the gas-phase reaction InMe2(NEtMe) → InMe2(NHMe) + C2H4 by transition-state theory on r2SCAN-D4//PBE0-D3(BJ) (remark: not checked against measurements) => log10 k_uni (s⁻¹) in the high-pressure limit at 200 °C -14.3, log10 k_uni (s⁻¹) in the high-pressure limit at 300 °C -9.5, log10 k_uni (s⁻¹) in the high-pressure limit at 400 °C -6.0
gas-phase reaction BiH2(NCO) → BiH + HNCO by transition-state theory on r2SCAN-D4//PBE0-D3(BJ) (remark: not checked against measurements; the products need a change of spin) => log10 k_uni (s⁻¹) in the high-pressure limit at 200 °C -2.6, log10 k_uni (s⁻¹) in the high-pressure limit at 300 °C 0.2, log10 k_uni (s⁻¹) in the high-pressure limit at 400 °C 2.2
the gas-phase reaction Si(OMe)4 → SiH(OMe)3 + HCHO by transition-state theory on PBE0-D3(BJ) (remark: not checked against measurements) => log10 k_uni (s⁻¹) in the high-pressure limit at 200 °C -21.7, log10 k_uni (s⁻¹) in the high-pressure limit at 300 °C -15.5, log10 k_uni (s⁻¹) in the high-pressure limit at 400 °C -11.2
gas-phase reaction Si2H6 → SiH(SiH3) + H2 by transition-state theory on ωB97M-V//PBE0-D3(BJ) (remark: not checked against measurements; the saddle lies below the separated products) => log10 k_uni (s⁻¹) in the high-pressure limit at 200 °C -9.0, log10 k_uni (s⁻¹) in the high-pressure limit at 300 °C -4.9, log10 k_uni (s⁻¹) in the high-pressure limit at 400 °C -2.0
gas-phase reaction SiH3(StBu) → SiH2 + tBuSH by transition-state theory on ωB97M-V//PBE0-D3(BJ) (remark: not checked against measurements; the saddle lies below the separated products) => log10 k_uni (s⁻¹) in the high-pressure limit at 200 °C -15.2, log10 k_uni (s⁻¹) in the high-pressure limit at 300 °C -10.2, log10 k_uni (s⁻¹) in the high-pressure limit at 400 °C -6.7
gas-phase reaction Ba(OiPr)2 → Ba(OH)(OiPr) + propene by transition-state theory on PBE0-D3(BJ) (remark: not checked against measurements) => log10 k_uni (s⁻¹) in the high-pressure limit at 200 °C -14.4, log10 k_uni (s⁻¹) in the high-pressure limit at 300 °C -9.5, log10 k_uni (s⁻¹) in the high-pressure limit at 400 °C -6.1
the gas-phase reaction SiH3(CH2Ph) → SiH2 + toluene by transition-state theory on CCSD(T)//PBE0-D3(BJ) (remark: not checked against measurements) => log10 k_uni (s⁻¹) in the high-pressure limit at 200 °C -17.8, log10 k_uni (s⁻¹) in the high-pressure limit at 300 °C -12.2, log10 k_uni (s⁻¹) in the high-pressure limit at 400 °C -8.4
the gas-phase reaction Si(NEtMe)4 → Si(NHMe)(NEtMe)3 + C2H4 by transition-state theory on ωB97M-V//PBE0-D3(BJ) (remark: not checked against measurements) => log10 k_uni (s⁻¹) in the high-pressure limit at 200 °C -18.8, log10 k_uni (s⁻¹) in the high-pressure limit at 300 °C -13.3, log10 k_uni (s⁻¹) in the high-pressure limit at 400 °C -9.3
gas-phase reaction Bi(vinyl)3 → BiH(vinyl)2 + C2H2 by transition-state theory on PBE0-D3(BJ) (remark: not checked against measurements; a lower saddle may have been missed) => log10 k_uni (s⁻¹) in the high-pressure limit at 200 °C -15.2, log10 k_uni (s⁻¹) in the high-pressure limit at 300 °C -10.0, log10 k_uni (s⁻¹) in the high-pressure limit at 400 °C -6.3
the gas-phase reaction InH2(SiMe3) → InH + SiHMe3 by transition-state theory on PBE0-D3(BJ) (remark: not checked against measurements) => log10 k_uni (s⁻¹) in the high-pressure limit at 200 °C -1.5, log10 k_uni (s⁻¹) in the high-pressure limit at 300 °C 0.9, log10 k_uni (s⁻¹) in the high-pressure limit at 400 °C 2.6
the gas-phase reaction Mo(NEt2)4 → Mo(NHEt)(NEt2)3 + C2H4 by transition-state theory on ωB97M-V//PBE0-D3(BJ) (remark: not checked against measurements) => log10 k_uni (s⁻¹) in the high-pressure limit at 200 °C -17.1, log10 k_uni (s⁻¹) in the high-pressure limit at 300 °C -11.7, log10 k_uni (s⁻¹) in the high-pressure limit at 400 °C -7.8
gas-phase reaction Hf(nBu)(NMe2)3 → HfH(NMe2)3 + C4H8, C4H8: 1-butene by transition-state theory on PBE0-D3(BJ) (remark: not checked against measurements) => log10 k_uni (s⁻¹) in the high-pressure limit at 200 °C -2.4, log10 k_uni (s⁻¹) in the high-pressure limit at 300 °C 0.2, log10 k_uni (s⁻¹) in the high-pressure limit at 400 °C 2.1
gas-phase reaction SiH3(OtBu) → SiH2 + tBuOH by transition-state theory on ωB97M(2)//PBE0-D3(BJ) (remark: not checked against measurements) => log10 k_uni (s⁻¹) in the high-pressure limit at 200 °C -21.9, log10 k_uni (s⁻¹) in the high-pressure limit at 300 °C -15.7, log10 k_uni (s⁻¹) in the high-pressure limit at 400 °C -11.3
gas-phase reaction InCl2(NHtBu) → InCl2(NH2) + Me2C=CH2 by transition-state theory on r2SCAN-D4//PBE0-D3(BJ) (remark: not checked against measurements) => log10 k_uni (s⁻¹) in the high-pressure limit at 200 °C -12.7, log10 k_uni (s⁻¹) in the high-pressure limit at 300 °C -8.1, log10 k_uni (s⁻¹) in the high-pressure limit at 400 °C -4.9
the gas-phase reaction Si(NMe2)3(OEt) → Si(NMe2)3(OH) + C2H4 by transition-state theory on CCSD(T)//PBE0-D3(BJ) (remark: not checked against measurements) => log10 k_uni (s⁻¹) in the high-pressure limit at 200 °C -16.6, log10 k_uni (s⁻¹) in the high-pressure limit at 300 °C -11.3, log10 k_uni (s⁻¹) in the high-pressure limit at 400 °C -7.6
gas-phase reaction Hf(tBu)Cl3 → HfHCl3 + Me2C=CH2 by transition-state theory on r2SCAN-D4//PBE0-D3(BJ) (remark: not checked against measurements) => log10 k_uni (s⁻¹) in the high-pressure limit at 200 °C -0.8, log10 k_uni (s⁻¹) in the high-pressure limit at 300 °C 1.7, log10 k_uni (s⁻¹) in the high-pressure limit at 400 °C 3.5
gas-phase reaction Nb(OMe)5 → NbH(OMe)4 + HCHO by transition-state theory on PBE0-D3(BJ) (remark: not checked against measurements; the saddle lies below the separated products) => log10 k_uni (s⁻¹) in the high-pressure limit at 200 °C -9.0, log10 k_uni (s⁻¹) in the high-pressure limit at 300 °C -5.1, log10 k_uni (s⁻¹) in the high-pressure limit at 400 °C -2.3
gas-phase reaction AlMe2(NEtMe) → AlHMe2 + MeN=CHMe by transition-state theory on PBE0-D3(BJ) (remark: not checked against measurements; the saddle lies below the separated products) => log10 k_uni (s⁻¹) in the high-pressure limit at 200 °C -2.8, log10 k_uni (s⁻¹) in the high-pressure limit at 300 °C 0.0, log10 k_uni (s⁻¹) in the high-pressure limit at 400 °C 2.0
the gas-phase reaction SiH3(vinyl) → SiH2 + C2H4 by transition-state theory on CCSD(T)//PBE0-D3(BJ) (remark: not checked against measurements) => log10 k_uni (s⁻¹) in the high-pressure limit at 200 °C -17.8, log10 k_uni (s⁻¹) in the high-pressure limit at 300 °C -12.3, log10 k_uni (s⁻¹) in the high-pressure limit at 400 °C -8.5
the gas-phase reaction InH2(OiPr) → InH + iPrOH by transition-state theory on ωB97M-V//PBE0-D3(BJ) (remark: not checked against measurements) => log10 k_uni (s⁻¹) in the high-pressure limit at 200 °C -7.6, log10 k_uni (s⁻¹) in the high-pressure limit at 300 °C -4.0, log10 k_uni (s⁻¹) in the high-pressure limit at 400 °C -1.4
gas-phase reaction GeMe3(OEt) → GeMe3(OH) + C2H4 by transition-state theory on ωB97M-V//PBE0-D3(BJ) (remark: not checked against measurements) => log10 k_uni (s⁻¹) in the high-pressure limit at 200 °C -15.7, log10 k_uni (s⁻¹) in the high-pressure limit at 300 °C -10.5, log10 k_uni (s⁻¹) in the high-pressure limit at 400 °C -6.9
gas-phase reaction Ti(C5Me5)(OMe)3 → Ti(C5Me5)H(OMe)2 + HCHO by transition-state theory on ωB97M-V//PBE0-D3(BJ) (remark: not checked against measurements) => log10 k_uni (s⁻¹) in the high-pressure limit at 200 °C -13.2, log10 k_uni (s⁻¹) in the high-pressure limit at 300 °C -8.6, log10 k_uni (s⁻¹) in the high-pressure limit at 400 °C -5.4
gas-phase reaction SbH2(NMe2) → SbH + HNMe2 by transition-state theory on ωB97M(2)//PBE0-D3(BJ) (remark: not checked against measurements; the products need a change of spin) => log10 k_uni (s⁻¹) in the high-pressure limit at 200 °C -5.5, log10 k_uni (s⁻¹) in the high-pressure limit at 300 °C -2.2, log10 k_uni (s⁻¹) in the high-pressure limit at 400 °C 0.1
gas-phase reaction Pt(MeCp)HMe2 → Pt(MeCp)Me + CH4 by transition-state theory on r2SCAN-D4//PBE0-D3(BJ) (remark: not checked against measurements; the saddle lies below the separated products; a ground state's spin is unsure) => log10 k_uni (s⁻¹) in the high-pressure limit at 200 °C 4.6, log10 k_uni (s⁻¹) in the high-pressure limit at 300 °C 6.2, log10 k_uni (s⁻¹) in the high-pressure limit at 400 °C 7.3